formula, space group, system, functional, remark, result
La3InGe, Fmmm, -, GGA-PBEsol, -, DOS within ~0.2 eV of EF 0.783 states/eV per atom
Zr₂ZnC, Cmcm, "(001) face, slab thickness = 6.8 Å", r²SCAN, -, DOS within ~0.2 eV of EF 0.471 states/eV per atom
WRh₃, P6₃/mmc, -, r²SCAN, -, DOS within ~0.2 eV of EF 0.727 states/eV per atom
SrMgGa₄, P6/mmm, "(11-20) face, slab thickness = 9.1 Å", r²SCAN, doubtful, DOS within ~0.2 eV of EF 0.410 states/eV per atom
Au₅Ag₆Zn, Immm, "(001) face, slab thickness = 12.0 Å", r2SCAN+D4, -, DOS within ~0.2 eV of EF 0.253 states/eV per atom
Ta₄Pt, I4/m, "(100) face, slab thickness = 10.6 Å", HSE, -, DOS within ~0.2 eV of EF 0.571 states/eV per atom
YScCu₂, P4/mmm, -, GGA-PBEsol, -, DOS within ~0.2 eV of EF 0.637 states/eV per atom; mean Fermi velocity ⟨vF⟩ 4.449 10⁵ m/s
NiAu2In, I4/mmm, "(100) surface, 6.1 Å film", HSE, -, DOS within ~0.2 eV of EF 0.328 states/eV per atom
Y₃Co, Pnma, "(100) face, slab thickness = 6.9 Å", HSE, -, DOS within ~0.2 eV of EF 0.599 states/eV per atom
Pt₄NiCu₅, C2/m, "(110) face, slab thickness = 10.9 Å", GGA-PBEsol, -, DOS within ~0.2 eV of EF 0.917 states/eV per atom; spin polarisation in the vicinity of the Fermi level -20.03 %; largest on-site spin moment 0.471 μ_B
CaNiPN, P4/nmm, "(100) face, slab thickness = 9.0 Å", GGA-PBEsol, -, DOS within ~0.2 eV of EF 0.440 states/eV per atom
Ti₄C₂GeSn, P-6m2, -, r²SCAN, -, DOS within ~0.2 eV of EF 0.400 states/eV per atom
VW₂GeSi₅, Fmm2, "(100) face, slab thickness = 9.0 Å", GGA-PBEsol, -, DOS within ~0.2 eV of EF 0.713 states/eV per atom
ScTiNi, P-62m, "(10-10) face, slab thickness = 14.5 Å", LDA, -, DOS within ~0.2 eV of EF 1.033 states/eV per atom
SrRh2As2, P21/c, "(001) surface, 16.7 Å film", r²SCAN, -, DOS within ~0.2 eV of EF 0.360 states/eV per atom
Ba2Ag6In, P-3m1, "(10-11) surface, 8.2 Å film", r²SCAN, -, DOS within ~0.2 eV of EF 0.535 states/eV per atom
MnAl2, Fddd, "(010) surface, 9.8 Å film", HSE, -, DOS within ~0.2 eV of EF 0.343 states/eV per atom; spin polarisation in the vicinity of the Fermi level -36.12 %; largest on-site spin moment 3.708 μ_B
Fe₈Al₂Si, C2/m, "(100) face, slab thickness = 5.0 Å", HISS, -, DOS within ~0.2 eV of EF 0.234 states/eV per atom; spin polarisation in the vicinity of the Fermi level -9.91 %; largest on-site spin moment 3.188 μ_B
NiZn2Al6, P-62m, -, HSE12s, -, DOS within ~0.2 eV of EF 0.244 states/eV per atom
Rh2Pt, I4/mmm, -, rev-vdW-DF2, -, DOS within ~0.2 eV of EF 1.560 states/eV per atom; mean Fermi velocity ⟨vF⟩ 4.306 10⁵ m/s
Co₃Cu, -, "(11-20)-cut slab, ~7 Å thick ({110} of the parent cubic lattice), outermost Cu replaced by Pt", AM05, -, DOS within ~0.2 eV of EF 1.043 states/eV per atom; spin polarisation in the vicinity of the Fermi level -72.94 %; largest on-site spin moment 1.869 μ_B
YTi₂Ir₂, I4/mmm, -, r²SCAN, -, DOS within ~0.2 eV of EF 0.940 states/eV per atom
Hf₃PTe₃, P2₁/m, "(010) face, slab thickness = 9.6 Å", MVS, -, DOS within ~0.2 eV of EF 0.390 states/eV per atom
Ti₂Fe, I4/mmm, -, r2SCAN+SOC, -, DOS within ~0.2 eV of EF 1.063 states/eV per atom